zinc(II) oxide (ZnO) in P6₃mc, no. 186, wurtzite structure, under a constant hydrostatic pressure of 4 GPa, in shear on (0001) along [1-100], other stresses relaxed, stress and strain counted from the hydrostatic state | RPBE | true shear stress at a shear strain of 21% 6.17 GPa | true shear stress at a shear strain of 24.5% 6.78 GPa | true shear stress at a shear strain of 28% 7.23 GPa | true shear stress at a shear strain of 31.5% 7.50 GPa | true shear stress at a shear strain of 33.4% 7.54 GPa | true shear stress at a shear strain of 35% 7.52 GPa
amorphous In-Ga-Zn oxide (In:Ga:Zn = 1:4:1), In atom (with a share of the trapped electrons; neighbours O at 2.14, 2.23, 2.42 and 2.47 Å; nearest metal Zn at 2.71 Å; 4.24 Å from the defect) at interstitial H (charge -1; as a hydroxyl; nearest metals Ga at 2.4 Å, Zn at 2.5 Å, Ga at 2.8 Å, In at 2.8 Å and Zn at 3.0 Å) | HSE06 ΔSCF on r2SCAN geometries (remark: not checked against measurements; a learned potential made the glass; metals trap two of the electrons, and in HSE06 such forms are almost never as stable as charge +1; without the cell's charged background, about 0.2 eV higher per unit of positive charge) | In 3d chemical shift in binding energy, referenced to the average of all In sites in the defect-free film -0.76 eV
hydroxylated (0001) surface of α-Al₂O₃ with a bridging OH density of 15.3 nm⁻², reaction O-AlH2(NEtMe2)* + H2O → O-AlH(OH)(NEtMe2)* + H2 (co-reactant's ligand exchange; following O-H* + AlH3(NEtMe2) → O-AlH2(NEtMe2)* + H2; the grafted Al is bonded to one O and one OH of the surface), 1.37 nm² cell | rev-vdW-DF2//r2SCAN+rVV10 (remark: r2SCAN+rVV10 missed its lab check on barriers; other bonds change too) | energy barrier measured from the adsorbed state 0.51 eV | transition state energy with respect to the isolated reactants -0.11 eV | reverse barrier from the adsorbed products 1.23 eV
the gas-phase dissociation ScCp2H⁻ → ScCpH⁻ + Cp | ωB97M-V//ωB97X-D3(BJ) (remark: not checked against measurements; a ground state's spin is unsure; spin-contaminated) | dissociation energy at 0 K 4.41 eV
reaction CH4* → CH3* + H* on Si-terminated tetragonal MoSi2(112) precovered with 6.5 CH3 per nm², 1.24 nm² cell | rev-vdW-DF2 (remark: this method missed its lab check on clean surfaces' barriers; the layer has a lower arrangement that the search missed; the surface itself rearranges; may include a further rebuilding of the surface) | apparent activation barrier, referenced to the gas-phase reactant 1.92 eV | TS energy shift, covered minus clean surface, gas-referenced 0.62 eV
HI dissociation (HI* → H* + I*) on CoSi₂(111), Si terminated, at an I precoverage of 7.2 per nm², 1.12 nm² cell | r2SCAN+rVV10//rev-vdW-DF2 (remark: the same calculation in rev-vdW-DF2 missed its lab check on clean surfaces' barriers) | barrier height from the adsorbed reactant to the transition state 0.07 eV | activation barrier for the back reaction starting from separately adsorbed products 0.55 eV | apparent activation barrier, referenced to the gas-phase reactant -0.41 eV
MgZn₇Se₈ in F4̄3m, no. 216, Ti_Zn center, an ordered alloy, on the 4b site with 4 Se neighbours at a mean 2.47 Å | hybrid DFT (HSE06) (remark: less sure for a partly filled d or f shell; the host's gap may be too narrow; this method missed its lab check) | (2+/+) charge transition level above the VBM 0.35 eV | (2+/+) charge transition level below the CBM 2.15 eV | (+/0) charge transition level above the VBM 1.42 eV | (+/0) charge transition level below the CBM 1.08 eV
monoclinic zirconium dioxide in P2₁/c, no. 14, Zn_Zr center, net spin 2 μB at charge +2 and 1 μB at charge +1 | HISS (remark: the same atoms are lower as another defect; one charge is never the lowest (negative U); the host also self-traps holes; such values missed their lab check) | Franck-Condon photoionization energy for hole release from charge +2 2.78 eV